DFT results

crystal, case, functional, remark, quadrupole coupling C_Q of ¹⁷O [MHz]
In-Zn-O in the amorphous phase (In:Zn at. ratio 2:1), "O atom (bonded to 3 In; 3.57 Å from the defect) at an O vacancy holding two H (charge +2; as one H on metal and a hydroxyl; the missing O was bonded to 4 In; nearest metals In at 1.9 Å, In at 2.0 Å, In at 2.4 Å, In at 2.6 Å and In at 3.3 Å)", LAK on r²SCAN geometries, such values missed their lab check; a learned potential made the glass; includes a lasting rearrangement of the glass, 4.14